Compound; Case; Functional; Remark; Result
bare Co(0001) surface; "reaction [C5H7O2]* + CoCp(CO)2 → [C5H7O2]Co(C5H5)(CO)* + CO (CoCp(CO)2 = dicarbonyl(cyclopentadienyl)cobalt) at a full inhibitor layer of acetylacetone (enol) (bound by Hacac → C5H7O2* + ½ H2; 2.7 per nm²), less one molecule per cell,, 1.47 nm² cell"; optB88-vdW//r²SCAN+rVV10; not checked against measurements; "reaction energy before product desorption, relative to the separated reactants -1.18 eV; overall energy change of reaction from isolated reactants to isolated products 0.06 eV"
pristine TiN(100); "reaction [C4H9S]* + TiBr4 → Br* + [C4H9S]TiBr3 at a full inhibitor layer of butanethiol (bound by BuSH → C4H9S* + ½ H2; 5.6 per nm²), less one molecule per cell,, 1.78 nm² cell"; optB88-vdW//r²SCAN+rVV10; "not checked against measurements; in the adsorbed product the ligand only bridges to the surface; other bonds change too; the reference layer relaxed to a lower form"; reaction energy before product desorption, relative to the separated reactants -0.31 eV